Simulation summary

NH on Ru(10-11), slab area 0.93 × 10⁻¹⁴ cm² per cell | RPBE//rev-vdW-DF2 | mean energy of formation per adsorbate from NH3(g) and H2(g) at 13.0 per nm²: 0.41 eV | mean energy of formation per adsorbate from NH3(g) and H2(g) at 15.1 per nm²: 0.72 eV
W((CH3)3CN)(N(CH3)2) adsorbed on W(110) | RPBE//rev-vdW-DF2 (remark: the same calculation in rev-vdW-DF2 missed its lab check) | energy of formation from W(s), CH4(g), NH3(g) and H2(g): 5.16 eV
L21 ScCu2In | RPBE + Boltzmann transport with electron-phonon scattering (remark: the same calculation in r2SCAN missed its lab check on Hall coefficients for a constant mean free path; may not be converged) | ordinary R_H (295 K, B → 0): 0.221 ×10⁻¹⁰ m³/C | lattice-scattering-limited Hall mobility at 295 K: 1.4 cm²/(V s)
Cu(111) surface alloy with 25 at.% Ru in the outermost layer | PBEsol (remark: the added element's arrangement is assumed) | d-band center ε_d (top-layer Cu, vs. E_F): -2.46 eV | d-band center ε_d (top-layer Ru, vs. E_F): -1.03 eV
interfacial Si dangling bond (O₂Si back-bonds) at the Si(001)/SiO2 interface, structural model 2, 0.9 Å into the amorphous SiO2 from interface 1, total charge 0, reaction: Si• + H2 → Si-H + H | r2SCAN (remark: one path at one site in one model; the end is hardly a minimum; only H's modes are counted; the same calculation in HSE06 missed its lab check) | ZPE correction to the forward barrier (H): -0.073 eV | zero-point vibrational energy (ZPVE) correction to the forward barrier height, deuterium case: -0.051 eV | ZPE(transition state) − ZPE(final state) for hydrogen: -0.005 eV | ΔZPE of the reverse barrier with deuterium: -0.004 eV | zero-point energy correction to the reaction energy, with hydrogen: -0.067 eV | ZPE correction to the reaction energy (D): -0.047 eV
(100) face of silicon, 2×1 reconstructed and covered with one hydrogen per dimer atom, after gaining 1.7 HCl units per square nanometer, recoil ejection of SiH2 from the surface, single trajectory, recoil energy 6.457 eV, whole SiH2 group kicked along the outward surface normal, 2 Si–Si bonds to the surface, group's Si atom 1.82 Å below the topmost atom, 1.18 nm² cell, 0 K | r2SCAN molecular dynamics | outward z-displacement of SiH2 at time 8.46 fs: 0.53 Å | outward z-displacement of SiH2 at time 18.2 fs: 1.06 Å | outward z-displacement of SiH2 at time 29.19 fs: 1.53 Å | outward z-displacement of SiH2 at time 47.46 fs: 2.04 Å | outward z-displacement of SiH2 at time 83.46 fs: 2.52 Å | outward z-displacement of SiH2 at time 141.5 fs: 3.00 Å
interstitial H near the interface of Al2O3 on As-terminated In0.5Ga0.5As(001), 5.0 Å into the amorphous Al2O3 from interface 1, the upper As-terminated (001) face of In0.5Ga0.5As against Al2O3, bonded to 1 O at charge +1, bonded to 2 Al at charge -1, Fermi level at the VBM of In0.5Ga0.5As, against H2 molecules | HISS (remark: one site in one model; its depth differs with its charge; not checked against measurements) | defect formation energy E_f for q = -1: 0.67 eV
gas-phase dissociative electron attachment e⁻ + PGMEA → CH3OCH2C(CH3)OC(O)CH3⁻ (as loosely held pieces) + H, parent molecule: 1-methoxy-2-propyl acetate | PBE0-D3(BJ)//ωB97X-D3(BJ) (remark: not checked against measurements) | thermochemical threshold E_th(0 K): 2.84 eV
Ru adatom on pseudomorphic 2 ML Pt/Ir(111) | r2SCAN+rVV10 (remark: not checked against measurements; the added element's arrangement is assumed) | surface migration energy by the hopping mechanism, easiest direction: 0.171 eV
ZrCp(NMe2)3 adsorbed on bare α-Al2O3(0001), adsorbed without dissociation, 0.73/nm² | r2SCAN+rVV10 (remark: partly dissociated, with a bond stretched by over 18%; at best metastable, as a reacted form is lower in r2SCAN+rVV10) | substrate deformation energy E_def,sub: 2.19 eV | adsorbate contribution to the deformation energy: 5.52 eV | adsorbate-slab interaction energy, excluding deformation energies: -11.94 eV | E_ads,nl (nonlocal dispersion part of the adsorption energy): -1.12 eV
gas-phase dissociation SnCl3(OSiMe3)⁺ → SnCl2(OSiMe3)⁺ (rearranged) + Cl | ωB97M-V//ωB97X-D3(BJ) (remark: not checked against measurements) | dissociation energy at 0 K: 1.01 eV
aqueous [Zr(HPO4)(H2PO4)(OH)(H2O)4], pentagonal bipyramidal, singlet, ligand bound by 2 phosphoryl O, protonated at phosphoryl O ×3; ligand, in any protonation state: phosphate | B3LYP-D4/C-PCM with no outer waters | bond distance d(O–H) for the H with the most positive atomic charge: 0.972 Å | zero-point energy: 470.7 kJ/mol | CN of Zr: 7
OH-terminated amorphous SiO2 (4.1 OH nm⁻²), bis(ethylcyclopentadienyl)ruthenium adsorbed on a full inhibitor layer of pivalic acid (bound by tBuCOOH + OH* → C5H9O2* + H2O; 2.8 per nm²), 1.45 nm² of surface per supercell | ωB97M-V//r2SCAN+rVV10 (remark: not checked against measurements; one patch of a glass that a learned potential made; the slab has a lower form) | molecular adsorption energy (negative if bound): -0.81 eV
hydrogenated amorphous silicon carbonitride (SiCN:H) with 39% H (modelled as Si36N22C28H54), one Xe atom, at one cell's bottleneck, in a ring of 13 Si, 10 C and 3 N atoms, centred 1.63 Å from the nearest atom of the undisturbed glass, closest contact Xe to H 2.60 Å | r2SCAN on r2SCAN+rVV10 geometries (remark: not checked against measurements; the glass is a bond-switching model) | E_TS − E_gas for permeation (TS: highest point of the easiest path through the glass, gas: free-gas reference state): 1.80 eV | bottleneck energy of the easiest diffusion path through the glass, relative to the most stable site: 1.69 eV
amorphous In-Ga-Zn-O (In:Ga:Zn = 5:1:3), O atom (bonded to 3 In; 3.15 Å from the defect) at interstitial H (charge +1; as a hydroxyl; nearest metals Zn at 2.2 Å, Ga at 2.4 Å, In at 2.5 Å, In at 2.8 Å and In at 2.9 Å) | HSE06 on r2SCAN geometries (remark: such values missed their lab check; a learned potential made the glass) | ¹⁷O quadrupolar coupling constant C_Q: 5.44 MHz
amorphous In-Ga-Zn-O (In:Ga:Zn = 2:1:2), Zn atom (bonded to 4 O; 3.77 Å from the defect) at an O vacancy (charge 0; the missing O was bonded to 3 In and 1 Ga; nearest metals Ga at 1.6 Å, In at 1.9 Å, In at 2.4 Å, In at 2.4 Å and Ga at 3.5 Å) | r2SCAN (remark: such values missed their lab check; a learned potential made the glass) | ⁶⁷Zn quadrupolar coupling constant C_Q: 18.4 MHz | EFG tensor asymmetry: 0.47